Calculated properties

PET-OMat-S (machine-learned potential) run on Ir4Co8NiPt (C2) finished: bulk modulus = 150 GPa
r2SCAN run on orthorhombic LaPt2Au2 (Immm, #71) finished: bulk modulus = 130 GPa
PBEsol run on orthorhombic PtAu5Cu6 (Immm, #71) finished: bulk modulus = 182 GPa
GFN1-xTB (tight binding) run on orthorhombic TaMoW2Se8 (Pmm2, #25) finished: bulk modulus = 53 GPa
SevenNet-l3i5 (machine-learned potential) run on YPt2Ge2 (P4/nmm) (remark: doubtful: it relaxed to a cell whose proportions differ from the given one's by over 8%) finished: bulk modulus = 127 GPa
PBEsol run on triclinic Fe10CoNi (P-1, #2) (remark: doubtful: it relaxed to a cell whose proportions differ from the given one's by over 8%) finished: bulk modulus = 185 GPa
PET-OMat-S (machine-learned potential) run on rhombohedral FePt2Au (R-3m, #166) finished: bulk modulus = 176 GPa
PET-OMat-S (machine-learned potential) run on triclinic SnPb2Si3C4Ge2 (P1, #1) finished: bulk modulus = 84 GPa
PBEsol run on La2C2O (C2/c) finished: bulk modulus = 76 GPa
SevenNet-l3i5 (machine-learned potential) run on monoclinic Mg5Pt2 (C2/c, #15) finished: bulk modulus = 56 GPa
r2SCAN run on orthorhombic SrCd6ZnAg3 (Amm2, #38) finished: bulk modulus = 60 GPa
SOGGA run on tetragonal Co3Zn (P4/mmm, #123) finished: bulk modulus = 200 GPa
PBEsol run on orthorhombic ZrIrCu (Cmcm, #63) finished: bulk modulus = 193 GPa
PET-OMat-S (machine-learned potential) run on tetragonal ZrTiNbSb (I4/mmm, #139) finished: bulk modulus = 118 GPa
MACE-MPA-0 (machine-learned potential) run on tetragonal ScMo2In4 (I4/mmm, #139) finished: bulk modulus = 113 GPa
PET-OMat-S (machine-learned potential) run on hexagonal YPtSn (P-62m, #189) finished: bulk modulus = 106 GPa
r2SCAN run on Rh4As4Te3Se (R3) finished: bulk modulus = 131 GPa
PET-OMat-S (machine-learned potential) run on Al3In5P8 (C2/m) finished: bulk modulus = 65 GPa
MACE-MPA-0 (machine-learned potential) run on tetragonal AlZrTaO6 (P4_2nm, #102) finished: bulk modulus = 194 GPa
PBEsol run on rhombohedral NiCuAl3 (R3m, #160) finished: bulk modulus = 122 GPa
SevenNet-0 (machine-learned potential) run on orthorhombic Li2Ba2BiSb (Imma, #74) finished: bulk modulus = 32 GPa
rigid-ion Morse (force field) run on ilmenite-type ZnSiO3 (R-3, #148) finished: bulk modulus = 199 GPa [expt.: bulk modulus = 216 GPa (ilmenite, static compression XRD)]
r2SCAN run on Pb2SiGeO6 (Fm-3m) finished: bulk modulus = 209 GPa
MACE-MPA-0 (machine-learned potential) run on MgPtPdAl (F-43m) finished: bulk modulus = 137 GPa